r²SCAN+rVV10 gives MnHoO4 (#141) an electrons' distance to the next band at their edge of 0.70 eV, a holes' least distance to the next band, among the states near their edge of 0.29 eV, a hole mass in the lightest direction of 4.36 mₑ, a hole mass in the heaviest direction of 4.50 mₑ, a distance from the holes' edge to the other spin's of 0.00 eV and a holes' distance to the next band at their edge of 0.64 eV.
DFT (r2SCAN) gives ScTlS2 (#194) an electrons' distance to the next band at their edge of 0.19 eV, a holes' least distance to the next band, among the states near their edge of 0.83 eV, a hole mass in the lightest direction of 0.18 mₑ, a hole mass in the heaviest direction of 0.81 mₑ, a distance from the holes' edge to the other spin's of 0.00 eV and a holes' distance to the next band at their edge of 0.93 eV.
DFT (r2SCAN) gives Au2SiO3 (#19) an electrons' distance to the next band at their edge of 0.00 eV, a holes' least distance to the next band, among the states near their edge of 0.00 eV, a hole mass in the lightest direction of 0.80 mₑ, a hole mass in the heaviest direction of 3.27 mₑ, a distance from the holes' edge to the other spin's of 0.00 eV and a holes' distance to the next band at their edge of 0.18 eV.
r²SCAN+rVV10 predicts that monoclinic Ga2O3 has an electrons' distance to the next band at their edge of 3.37 eV, a holes' least distance to the next band, among the states near their edge of 0.18 eV, a hole mass in the lightest direction of 2.30 mₑ, a hole mass in the heaviest direction of 5.92 mₑ, a distance from the holes' edge to the other spin's of 0.00 eV and a holes' distance to the next band at their edge of 0.52 eV.
DFT (r2SCAN) gives GeTe2O6 (#14) an electrons' distance to the next band at their edge of 0.68 eV, a holes' least distance to the next band, among the states near their edge of 0.00 eV, a hole mass in the lightest direction of 2.13 mₑ, a hole mass in the heaviest direction of 5.73 mₑ, a distance from the holes' edge to the other spin's of 0.00 eV and a holes' distance to the next band at their edge of 0.18 eV.
r²SCAN+rVV10 predicts that In2CaO4 (#227) has an electrons' distance to the next band at their edge of 3.51 eV, a holes' least distance to the next band, among the states near their edge of 0.00 eV, a hole mass in the lightest direction of 3.26 mₑ, a hole mass in the heaviest direction of 3.26 mₑ, a distance from the holes' edge to the other spin's of 0.00 eV and a holes' distance to the next band at their edge of 0.00 eV.
DFT (r2SCAN) predicts that ilmenite-type CdGeO3 has an electrons' distance to the next band at their edge of 4.26 eV, a holes' least distance to the next band, among the states near their edge of 0.00 eV, a hole mass in the lightest direction of 2.30 mₑ, a hole mass in the heaviest direction of 3.91 mₑ, a distance from the holes' edge to the other spin's of 0.00 eV and a holes' distance to the next band at their edge of 0.34 eV.
r²SCAN+rVV10 gives cristobalite-type BAsO4 an electrons' distance to the next band at their edge of 2.98 eV, a holes' least distance to the next band, among the states near their edge of 0.00 eV, a hole mass in the lightest direction of 2.55 mₑ, a hole mass in the heaviest direction of 3.39 mₑ, a distance from the holes' edge to the other spin's of 0.00 eV and a holes' distance to the next band at their edge of 0.30 eV.
DFT (r2SCAN) gives Mg4ZnO5 (C2/m) an electrons' distance to the next band at their edge of 4.53 eV, a holes' least distance to the next band, among the states near their edge of 0.03 eV, a hole mass in the lightest direction of 0.94 mₑ, a hole mass in the heaviest direction of 3.70 mₑ, a distance from the holes' edge to the other spin's of 0.00 eV and a holes' distance to the next band at their edge of 0.38 eV.
r²SCAN+rVV10 predicts that Ga3SiCN3 (Pmn21) has an electrons' distance to the next band at their edge of 1.72 eV, a holes' least distance to the next band, among the states near their edge of 0.01 eV, a hole mass in the lightest direction of 0.64 mₑ, a hole mass in the heaviest direction of 17.97 mₑ, a distance from the holes' edge to the other spin's of 0.00 eV and a holes' distance to the next band at their edge of 0.03 eV.
r²SCAN+rVV10 predicts that Ga4K2O7 (#162) has an electrons' distance to the next band at their edge of 3.42 eV, a holes' least distance to the next band, among the states near their edge of 0.00 eV, a hole mass in the lightest direction of 1.85 mₑ, a hole mass in the heaviest direction of 7.42 mₑ, a distance from the holes' edge to the other spin's of 0.00 eV and a holes' distance to the next band at their edge of 0.17 eV.
DFT (r2SCAN) gives Sr3B2S6 (#15) an electrons' distance to the next band at their edge of 0.08 eV, a holes' least distance to the next band, among the states near their edge of 0.04 eV, a hole mass in the lightest direction of 0.76 mₑ, a distance from the holes' edge to the other spin's of 0.00 eV and a holes' distance to the next band at their edge of 0.31 eV.
DFT (r2SCAN) gives HfTeO5 (#14) an electrons' distance to the next band at their edge of 0.11 eV, a holes' least distance to the next band, among the states near their edge of 0.00 eV, a hole mass in the lightest direction of 1.59 mₑ, a hole mass in the heaviest direction of 19.95 mₑ, a distance from the holes' edge to the other spin's of 0.00 eV and a holes' distance to the next band at their edge of 0.19 eV.
r²SCAN+rVV10 gives SnZrO4 (#65) an electrons' distance to the next band at their edge of 2.13 eV, a holes' least distance to the next band, among the states near their edge of 0.58 eV, a hole mass in the lightest direction of 1.71 mₑ, a hole mass in the heaviest direction of 1.99 mₑ, a distance from the holes' edge to the other spin's of 0.00 eV and a holes' distance to the next band at their edge of 0.69 eV.
r²SCAN+rVV10 gives SrSiO3 (#2) an electrons' distance to the next band at their edge of 1.40 eV, a holes' least distance to the next band, among the states near their edge of 0.11 eV, a hole mass in the lightest direction of 1.21 mₑ, a distance from the holes' edge to the other spin's of 0.00 eV and a holes' distance to the next band at their edge of 0.32 eV.
r²SCAN+rVV10 gives Ga3BN4 (#8) an electrons' distance to the next band at their edge of 1.50 eV, a holes' least distance to the next band, among the states near their edge of 0.13 eV, a hole mass in the lightest direction of 0.35 mₑ, a hole mass in the heaviest direction of 2.34 mₑ, a distance from the holes' edge to the other spin's of 0.00 eV and a holes' distance to the next band at their edge of 0.23 eV.
r²SCAN+rVV10 predicts that ZrSrO3 (#160) has an electrons' distance to the next band at their edge of 0.00 eV, a holes' least distance to the next band, among the states near their edge of 0.02 eV, a hole mass in the lightest direction of 1.95 mₑ, a hole mass in the heaviest direction of 2.01 mₑ, a distance from the holes' edge to the other spin's of 0.00 eV and a holes' distance to the next band at their edge of 0.05 eV.
r²SCAN+rVV10 gives β-K2SO4-type Ba2SiO4 an electrons' distance to the next band at their edge of 0.26 eV, a holes' least distance to the next band, among the states near their edge of 0.00 eV, a hole mass in the lightest direction of 1.52 mₑ, a hole mass in the heaviest direction of 28.73 mₑ, a distance from the holes' edge to the other spin's of 0.00 eV and a holes' distance to the next band at their edge of 0.09 eV.
DFT (r2SCAN) predicts that Ba2ZnO3 (C2/c) has an electrons' distance to the next band at their edge of 0.61 eV, a holes' least distance to the next band, among the states near their edge of 0.00 eV, a hole mass in the lightest direction of 1.21 mₑ, a hole mass in the heaviest direction of 36.07 mₑ, a distance from the holes' edge to the other spin's of 0.00 eV and a holes' distance to the next band at their edge of 0.07 eV.
r²SCAN+rVV10 gives ilmenite-type TiZnO3 an electrons' distance to the next band at their edge of 0.39 eV, a holes' least distance to the next band, among the states near their edge of 0.00 eV, a hole mass in the lightest direction of 1.68 mₑ, a hole mass in the heaviest direction of 1.78 mₑ, a distance from the holes' edge to the other spin's of 0.00 eV and a holes' distance to the next band at their edge of 0.59 eV.
DFT (r2SCAN) gives ZnMg3S4 (#121) an electrons' distance to the next band at their edge of 0.39 eV, a holes' least distance to the next band, among the states near their edge of 0.00 eV, a hole mass in the lightest direction of 1.37 mₑ, a hole mass in the heaviest direction of 1.39 mₑ, a distance from the holes' edge to the other spin's of 0.00 eV and a holes' distance to the next band at their edge of 0.00 eV.
DFT (r2SCAN) gives AlZnAsS (#160) an electrons' distance to the next band at their edge of 1.56 eV, a holes' least distance to the next band, among the states near their edge of 0.00 eV, a hole mass in the lightest direction of 0.39 mₑ, a hole mass in the heaviest direction of 2.44 mₑ, a distance from the holes' edge to the other spin's of 0.00 eV and a holes' distance to the next band at their edge of 0.00 eV.
In the lab, GaCuSe2 (I-42d) shows a hole mass of 1.2 m_e. r²SCAN+rVV10 predicts that chalcopyrite GaCuSe2 has an electrons' distance to the next band at their edge of 1.50 eV, a holes' least distance to the next band, among the states near their edge of 0.03 eV, a hole mass in the lightest direction of 0.49 mₑ, a hole mass in the heaviest direction of 0.71 mₑ, a distance from the holes' edge to the other spin's of 0.00 eV and a holes' distance to the next band at their edge of 0.11 eV.
r²SCAN+rVV10 predicts that A-site-ordered perovskite Cr4Cu3YO12 has an electrons' distance to the next band at their edge of 0.00 eV, a holes' least distance to the next band, among the states near their edge of 0.00 eV, a hole mass in the lightest direction of 2.52 mₑ, a hole mass in the heaviest direction of 2.52 mₑ, a distance from the holes' edge to the other spin's of 0.00 eV and a holes' distance to the next band at their edge of 0.00 eV.
DFT (r2SCAN) predicts that PtRb2C2 (#164) has an electrons' distance to the next band at their edge of 1.12 eV, a holes' least distance to the next band, among the states near their edge of 0.00 eV, a hole mass in the lightest direction of 0.16 mₑ, a distance from the holes' edge to the other spin's of 0.00 eV and a holes' distance to the next band at their edge of 0.02 eV.
DFT (r2SCAN) gives SnMgBi2O6 (#146) an electrons' distance to the next band at their edge of 1.28 eV, a holes' least distance to the next band, among the states near their edge of 0.13 eV, a hole mass in the lightest direction of 3.22 mₑ, a hole mass in the heaviest direction of 3.40 mₑ, a distance from the holes' edge to the other spin's of 0.00 eV and a holes' distance to the next band at their edge of 0.14 eV.
r²SCAN+rVV10 gives AlNdSrO4 (#107) an electrons' distance to the next band at their edge of 1.87 eV, a holes' least distance to the next band, among the states near their edge of 0.09 eV, a hole mass in the lightest direction of 0.92 mₑ, a hole mass in the heaviest direction of 47.81 mₑ, a distance from the holes' edge to the other spin's of 0.00 eV and a holes' distance to the next band at their edge of 0.43 eV.
DFT (r2SCAN) gives GaInAg2O4 (#10) an electrons' distance to the next band at their edge of 2.68 eV, a holes' least distance to the next band, among the states near their edge of 0.15 eV, a hole mass in the lightest direction of 0.76 mₑ, a hole mass in the heaviest direction of 1.96 mₑ, a distance from the holes' edge to the other spin's of 0.00 eV and a holes' distance to the next band at their edge of 0.17 eV.
r²SCAN+rVV10 gives ThCuRbTe3 (#63) an electrons' distance to the next band at their edge of 0.36 eV, a holes' least distance to the next band, among the states near their edge of 0.17 eV, a hole mass in the lightest direction of 0.32 mₑ, a hole mass in the heaviest direction of 6.50 mₑ, a distance from the holes' edge to the other spin's of 0.00 eV and a holes' distance to the next band at their edge of 0.25 eV.
DFT (r2SCAN) gives ZnMgS2 (#115) an electrons' distance to the next band at their edge of 0.72 eV, a holes' least distance to the next band, among the states near their edge of 0.00 eV, a hole mass in the lightest direction of 1.08 mₑ, a hole mass in the heaviest direction of 1.26 mₑ, a distance from the holes' edge to the other spin's of 0.00 eV and a holes' distance to the next band at their edge of 0.00 eV.
DFT (r2SCAN) gives alpha-Bi2O3 (P21/c) an electrons' distance to the next band at their edge of 0.24 eV, a holes' least distance to the next band, among the states near their edge of 0.00 eV, a hole mass in the lightest direction of 0.94 mₑ, a hole mass in the heaviest direction of 2.02 mₑ, a distance from the holes' edge to the other spin's of 0.00 eV and a holes' distance to the next band at their edge of 0.19 eV.
r²SCAN+rVV10 predicts that La2BaO4 (#227) has an electrons' distance to the next band at their edge of 0.29 eV, a holes' least distance to the next band, among the states near their edge of 0.00 eV, a hole mass in the lightest direction of 1.71 mₑ, a hole mass in the heaviest direction of 1.71 mₑ, a distance from the holes' edge to the other spin's of 0.00 eV and a holes' distance to the next band at their edge of 0.00 eV.